Simulation summary

LAK on r²SCAN geometries run on amorphous InGaZnO4, O atom (bonded to 1 In, 1 Ga and 2 Zn; 3.61 Å from the defect) at an O vacancy (charge 0; the missing O was bonded to 1 In and 3 Zn; nearest metals In at 1.6 Å, Zn at 1.8 Å, Zn at 2.2 Å, Zn at 2.6 Å and In at 3.2 Å) (remark: such values missed their lab check; a learned potential made the glass) finished: ¹⁷O quadrupole coupling constant (C_Q) = -2.85 MHz